{"formula": "monoclinic Mn₃Cd₂O₈", "sg": "C2/m", "xc": "r²SCAN", "elastic shear modulus [GPa]": 57, "elastic modulus (E) [GPa]": 153}
{"formula": "trigonal Bi₃Se₂S", "sg": "P3̄m1", "xc": "r2SCAN+D4", "elastic shear modulus [GPa]": 17, "elastic modulus (E) [GPa]": 44}
{"formula": "orthorhombic Sn₃In₃La₂", "sg": "Pmmm", "xc": "r²SCAN", "elastic shear modulus [GPa]": 26, "elastic modulus (E) [GPa]": 68}
{"formula": "orthorhombic Bi₅ZnK₆", "sg": "Pmmn", "xc": "r2SCAN+rVV10", "elastic shear modulus [GPa]": 9, "elastic modulus (E) [GPa]": 23}
{"formula": "AgCuZnSnTe4", "sg": "I-4", "xc": "r²SCAN", "elastic shear modulus [GPa]": 20, "elastic modulus (E) [GPa]": 52}
{"formula": "Ca2CoIrO6", "sg": "P21/c", "xc": "r²SCAN", "elastic shear modulus [GPa]": 70, "elastic modulus (E) [GPa]": 183}
{"formula": "orthorhombic BiZr₂Y", "sg": "Cmcm", "xc": "r²SCAN", "elastic shear modulus [GPa]": 40, "elastic modulus (E) [GPa]": 102}
{"formula": "tetragonal ordered CdTe₀.₇₅S₀.₂₅", "sg": "P4̄m2", "xc": "r2SCAN+rVV10", "elastic shear modulus [GPa]": 14, "elastic modulus (E) [GPa]": 38}
{"formula": "antiperovskite CuCo₃N", "xc": "r²SCAN", "elastic shear modulus [GPa]": 100, "elastic modulus (E) [GPa]": 261}
{"formula": "Fe4Si", "sg": "I4/m", "case": "no spin", "xc": "r²SCAN", "elastic shear modulus [GPa]": 110, "elastic modulus (E) [GPa]": 294}
{"formula": "tetragonal Zr₂HfSb₄", "sg": "I4̄2d", "xc": "r2SCAN+rVV10", "elastic shear modulus [GPa]": 46, "elastic modulus (E) [GPa]": 120}
{"formula": "tetragonal HfScSb", "sg": "P4/nmm", "xc": "r²SCAN", "elastic shear modulus [GPa]": 41, "elastic modulus (E) [GPa]": 108}